Computed values

1. CsRbZn<sub>8</sub>Sb<sub>2</sub>Te<sub>6</sub>O<sub>32</sub> (space group P-1): a learned potential, on slabs that it relaxed and DFT didn't ⟨γ⟩_Wulff (MLIP-relaxed slabs, not DFT-relaxed) 0.60 J m⁻², fractional contribution of the dominant facet family to the Wulff surface area, using MLFF-relaxed rather than DFT-relaxed slabs 37 %, flatness of the equilibrium crystal shape from slabs relaxed with a machine-learning potential rather than DFT 1.29, Wulff shape elongation (MLIP-relaxed slabs, no DFT relaxation) 2.11, Wulff shape sphericity (MLIP-relaxed slabs, no DFT relaxation) 0.82
2. Ga<sub>8</sub>Al<sub>7</sub>PbAs<sub>16</sub>(0 1 0) surface (space group Fmm2): DFT-r2SCAN (remark: may be polar) surface formation energy 0.68 J m⁻²
3. molybdenite (moly disulfide) (space group P6<sub>3</sub>/mmc): DD-r2SCANH with spin-orbit coupling calculated band gap 1.42 eV
4. RhIr<sub>4</sub> (space group I4/m): DFT-r2SCAN crystallographic density D<sub>x</sub> 20.54 g/cm3, energy relative to competing phases 2 meV per atom, energy of cohesion 6.80 eV/atom, N(E<sub>F</sub>) 0.99 per eV per atom
5. Zr<sub>2</sub>CoGa<sub>8</sub> (space group P4/mmm): DFT-r2SCAN bulk modulus B 113 GPa
6. scandium oxyiodide (ScOI) (space group P6cc): DFT-HSE06 calculated smallest direct gap 4.13 eV, calculated band-gap energy (incl. SOC) 3.88 eV, crystallographic density D<sub>x</sub> 3.45 g/cm3, energy relative to competing phases 96 meV per atom
7. inverse trirutile Cr2WO6 (space group P42/mnm): DFT-r2SCAN maximum local moment m<sub>max</sub> 2.36 μ_B, spontaneous magnetization 0.00 T, min(E<sub>non</sub>-FM) − E<sub>FM</sub> -23 meV per magnetic atom [lab value: ordered moment 2.1 μB (tetragonal, for Cr, neutron diffraction)]
8. Sc<sub>8</sub>ThGe<sub>2</sub>S<sub>8</sub> (space group Cmcm): DFT-r2SCAN total magnetic moment per atom 0.00 μB/atom
9. CsAgIn4 (space group P4/nmm): r2SCAN+rVV10 crystallographic density D<sub>x</sub> 6.36 g/cm3, energy relative to competing phases 68 meV per atom, energy of cohesion 2.56 eV/atom, N(E<sub>F</sub>) 0.35 per eV per atom
10. W<sub>5</sub>Si<sub>6</sub>(1 1 0) surface (space group I4/mmm): DFT-r2SCAN vacuum work function 4.46 eV
11. Cu<sub>2</sub>Ta<sub>4</sub>O<sub>11</sub> (space group C2/c): r2SCAN+U crystallographic density D<sub>x</sub> 8.17 g/cm3, energy relative to competing phases 22 meV per atom
12. CaAl<sub>2</sub>As<sub>2</sub> (space group P6<sub>3</sub>/mmc): HSEsol total magnetic moment per atom 0.00 μB/atom
13. rock-salt scandium monophosphide: DFT-r2SCAN crystallographic density D<sub>x</sub> 3.35 g/cm3, energy relative to competing phases -268 meV per atom, energy of cohesion 5.40 eV/atom, N(E<sub>F</sub>) 0.10 per eV per atom [lab value: density 3.28 g/cm³ (X-ray), cohesive energy 1062 kJ/mol (heats of formation)]
14. NaBa<sub>4</sub>Lu<sub>3</sub>H<sub>6</sub>O<sub>6</sub> (space group Im-3m): DFT-r2SCAN crystallographic density D<sub>x</sub> 6.33 g/cm3, energy of cohesion 4.77 eV/atom
15. BaHf<sub>2</sub>SnSe<sub>2</sub>S<sub>4</sub> (space group Pmn2<sub>1</sub>): a learned potential, on slabs that it relaxed and DFT didn't ⟨γ⟩_Wulff (MLIP-relaxed slabs, not DFT-relaxed) 0.57 J m⁻², fractional contribution of the dominant facet family to the Wulff surface area, using MLFF-relaxed rather than DFT-relaxed slabs 27 %, flatness of the equilibrium crystal shape from slabs relaxed with a machine-learning potential rather than DFT 1.02, Wulff shape elongation (MLIP-relaxed slabs, no DFT relaxation) 1.13, Wulff shape sphericity (MLIP-relaxed slabs, no DFT relaxation) 0.92
16. Cs<sub>3</sub>Ti<sub>2</sub>ON<sub>3</sub> (space group Pnma): DFT-r2SCAN calculated band gap 2.29 eV
17. Li<sub>2</sub>Ni<sub>23</sub>O<sub>24</sub> (space group P2/m): r2SCANh mean atomic volume 8.9 Å^3/atom
18. aluminium antimonide (AlSb) (space group Pnnm): r2SCAN+rVV10 calculated band gap 1.13 eV [lab value: AlSb (phase not stated): band gap 1.6 eV (indirect, conduction minimum at X)]
19. In<sub>4</sub>Ga<sub>3</sub>O<sub>9</sub>(AsO<sub>4</sub>) (space group R3): r2SCAN+rVV10 crystallographic density D<sub>x</sub> 5.64 g/cm3, energy relative to competing phases 131 meV per atom, energy of cohesion 4.65 eV/atom
20. Mo<sub>5</sub>P<sub>6</sub> (space group P-62m): DFT-r2SCAN total magnetic moment per atom 0.00 μB/atom
21. Ni<sub>20</sub>GaGe<sub>2</sub>B<sub>6</sub> (space group Fm-3m): DFT-r2SCAN crystallographic density D<sub>x</sub> 8.58 g/cm3, energy of cohesion 5.14 eV/atom, N(E<sub>F</sub>) 0.544 per eV per atom
22. AgTeO<sub>3</sub> (space group R-3): DD-RSH-CAM with spin-orbit coupling calculated difference between the lowest direct and fundamental band gaps (E<sub>dir</sub> − E<sub>g</sub>) in DD-RSH-CAM 0.89 eV
23. V<sub>4</sub>C<sub>3</sub>S<sub>2</sub> (space group P-3m1), compare: mixture: PBEsol against the same mixture relaxed again PBEsol energy relative to the mixture of competing phases 40 meV per atom
24. Pt<sub>3</sub>GaSi<sub>4</sub> (space group P6<sub>3</sub>/mmc): DFT-r2SCAN crystallographic density D<sub>x</sub> 9.86 g/cm3, energy relative to competing phases 1 meV per atom, energy of cohesion 5.39 eV/atom, N(E<sub>F</sub>) 0.26 per eV per atom